Calculated properties

ωB97X-D3(BJ) gives gaseous La(OAc)3⁻ (doublet, anion of: tris(acetato)lanthanum) (remark: the ion is at best metastable) a shortest central atom–ligand distance d(La–O) of 2.503 Å, a maximum centre-to-ligand La–O distance of 2.546 Å, a smallest ∠(O–La–O) of 52 deg and a widest angle at lanthanum between two La–O bonds of 161 deg.